Computed values

| compound | space group | method | ρλ along the worst axis [×10⁻¹⁶ Ω m²] |
|---|---|---|---|
| Sr-Cu compound SrCu | #194 | r²SCAN+rVV10 | 21.1 |
| yttrium copper arsenide YCuAs2 | #139 | r²SCAN | 249 |